transition-state theory on optB88-vdW//r2SCAN+rVV10 run on bare W(110) slab, reaction C8H20NSi* → CH2* + C7H18NSi* at a full inhibitor layer of butyl(dimethylamino)dimethylsilane (bound by SiMe2(nBu)(NMe2) → SiC8H20N* + ½ H2; 2.0 per nm²), 1.48 nm² supercell (remark: r2SCAN+rVV10 missed its lab check on layers' densities and losses; with estimated vibrations) finished: Arrhenius activation energy in the forward direction at 250 °C = 0.22 eV, log10[k₊ (s⁻¹)] for the forward reaction at 250 °C = 10.6, log10(forward TOF / s⁻¹) at 250 °C, without the back reaction = 10.6
transition-state theory on r2SCAN+rVV10 run on bare TiN(100), reaction C4H7O2* → C3H7* + CO2 at a full inhibitor layer of butanoic acid (bound by nPrCOOH → C4H7O2* + ½ H2; 5.6 per nm²), 1.78 nm² cell (remark: this method missed its lab check on layers' densities and losses; a higher saddle may lie on the way; with estimated vibrations) finished: Arrhenius activation energy in the forward direction at 250 °C = 3.14 eV, log10 A_fwd (pre-exponential in s⁻¹, T = 250 °C) = 13.3, log10[k₊ (s⁻¹)] for the forward reaction at 250 °C = -16.9, lg(k_rev/s⁻¹), T = 250 °C = 6.0